Simulation summary

Compound  Space group  System  Functional  Remark  Result
adsorption structure of HCl on bare, non-hydroxylated m-ZrO2(001)  -  coverage 0.93 per nm², reacted: split into Cl (on Zr) and H (on O), 1 Cl-H bond opened  r2SCAN+rVV10  the surface is metastable, as it has a lower form  E_ads,nl (nonlocal dispersion part of the adsorption energy) -0.19 eV
gaseous TaF3  -  name: tantalum trifluoride  r2SCAN-D4//ωB97X-D3(BJ)  not checked against measurements  IP_vert 8.09 eV; adiabatic ionization energy 7.97 eV; electron affinity (vertical) 0.45 eV; electron affinity (adiabatic) 0.76 eV; vertical electron detachment energy of the anion 1.16 eV
HCl on hydroxylated rutile SnO2(110) (4.7 terminal OH, 4.7 bridging OH per nm²)  -  undissociated, 0.78 molecules/nm²  rev-vdW-DF2//r2SCAN+rVV10  not checked against measurements; depends on the slab's thickness; at best metastable, as a reacted form is lower in r2SCAN+rVV10  E_slab+ads − E_slab − E_ads,free -0.47 eV
gas-phase dissociative ionization e⁻ + 4-NCC6H4NH2 → C6H6N (SMILES Nc1cc[c]cc1) + CN⁺ + 2 e⁻  -  parent molecule: 4-aminobenzonitrile  PBE0-D3(BJ)//ωB97X-D3(BJ)  -  0 K thermochemical limit for the reaction 19.98 eV
hydroxylated monoclinic HfO2(-111) with 2.3 terminal and 2.3 bridging OH/nm²  -  reaction O-HfI3* + H2O → O-HfI2(OH)* + HI (co-reactant's ligand exchange; following O-H* + HfI4 → O-HfI3* + HI; the grafted Hf is bonded to two O and one OH of the surface), surface cell area 1.31 nm²  r2SCAN+rVV10  this method missed its lab check on barriers; the barrier may be largely the molecule's release from another site  activation energy with respect to the adsorbed reactant 1.43 eV; ETS relative to separated reactants -0.32 eV; reverse barrier from an intermediate 0.34 eV; ΔE‡_overall, largest rise from any state to a subsequent one, desorption step included 1.94 eV
gas-phase dissociative ionization e⁻ + Zr(tBu)Cl3 → ZrCl3⁺ + tBu + 2 e⁻  -  -  ωB97M-V//ωB97X-D3(BJ)  not checked against measurements  0 K thermochemical limit for the reaction 10.50 eV
rutile TiO2 supercell (12 formula units) containing 1 oxygen vacancy and 1 Mg substituting for Ti  -  most stable configuration found, fully relaxed, Pm symmetry, ideal rutile axes, a ≤ b  PBEsol  not checked against measurements  cell length a 4.604 Å; b 4.604 Å; c-axis length 2.960 Å; cell volume divided by the number of formula units 31.36 Å³; max(abs(α − 90°), abs(β − 90°), abs(γ − 90°)) 1.1 degrees
InGaZnO4 (amorphous, low density, 4.75 g/cm³)  -  O atom (bonded to 1 Ga and 3 Zn; 2.97 Å from the defect) at an O vacancy (charge +2; the missing O was bonded to 1 In, 1 Ga and 1 Zn; nearest metals In at 2.3 Å, Zn at 2.4 Å, Ga at 2.7 Å, Zn at 2.9 Å and Zn at 3.5 Å)  r2SCAN  not checked against measurements; a learned potential made the glass; includes a lasting rearrangement of the glass; without the cell's charged background, about 0.2 eV higher per unit of positive charge; with the core hole its sign may differ  initial-state ΔBE(O 1s) vs. the O mean in the defect-free film 0.32 eV; initial-state chemical shift of the O 1s XPS binding energy from the same atom's defect-free value 0.46 eV
the reaction RuCl2(CO)3* → RuCl(CO)3* + Cl* on Ru(0001)  -  -  optB88-vdW//rev-vdW-DF2  the same calculation in rev-vdW-DF2 missed its lab check; it probably has a faster way to split; further bonds break past the saddle  ETS − EIS, with the adsorbed reactant as initial state 0.03 eV; transition-state energy relative to the gas-phase reactant -4.71 eV
amorphous InGaZnO_x (In/Ga/Zn molar ratio 3/1/2)  -  O atom (bonded to 2 In and 1 Ga at 1.88 to 2.13 Å), sample 7, generated by quenching, no defect introduced  HSE06 on r2SCAN geometries  such values missed their lab check; a learned potential made the glass  ¹⁷O quadrupole coupling constant (C_Q) 3.56 MHz
rutile TiO2 with 1 Ti replaced by Sn in a supercell of 8 formula units  -  P1 structure, (101) film constrained to the SnO2 lattice  HSE06 on r2SCAN+rVV10 geometries  not checked against measurements; for one orientation of the dopants  computed energy gap 3.70 eV
Ni2Ga3  P-3m1  -  r2SCAN  not checked against measurements  total Fermi surface area, summed over both spins 23.0 Å⁻²; Fermi velocity averaged over the Fermi surface 8.32 ×10⁵ m/s; N(EF) 0.265 states/(eV atom)